Compound; Space group; Functional; Bulk modulus B [GPa]
trigonal CuRuF6; P-31c, #163; DFT-PBEsol; 38